Computed values

* ordered In₀.₅Ga₀.₅N (space group P4̄m2): DFT-LDA formation enthalpy -0.61 eV atom⁻¹
* Cd₂AsCl (space group R3m): GGA-PBEsol formation enthalpy -0.34 eV atom⁻¹
* Zr₂NbCN₂ (space group P3̄m1): GGA-PBEsol (remark: doubtful: it includes the strain energy of another functional's geometry) formation enthalpy -1.38 eV atom⁻¹
* SnSi4C3Ge2 (space group P3m1): rSCAN (remark: doubtful: it includes the strain energy of another functional's geometry) formation enthalpy 0.15 eV atom⁻¹